Computed values

rock-salt yttrium monoselenide in Fm$\bar{3}$m by r2SCAN → ΔH$_f$ -2.02 eV atom⁻¹
Ga$_2$InLa$_6$ in P$\bar{6}$2m by r2SCAN+SOC → ΔH$_f$ -0.49 eV atom⁻¹
Ir$_6$CrW in P4/mmm by r2SCAN → ΔH$_f$ -0.30 eV atom⁻¹
RuScCa$_2$O$_6$ in C2/m by PBEsol → ΔH$_f$ -2.57 eV atom⁻¹
HgCu$_2$SiSe$_2$Te$_2$ in Ama2 by PBEsol → ΔH$_f$ -0.13 eV atom⁻¹
GaCa$_2$AgTe$_4$ in I$\bar{4}$2m by PBEsol → ΔH$_f$ -0.72 eV atom⁻¹
AlTi$_3$Te$_6$ in R$\bar{3}$ by r2SCAN+rVV10 (remark: doubtful: it includes the strain energy of another functional's geometry) → ΔH$_f$ -0.70 eV atom⁻¹
InB3N2Sb2 in Pmm2 by TM (remark: doubtful: it includes the strain energy of another functional's geometry) → ΔH$_f$ 0.91 eV atom⁻¹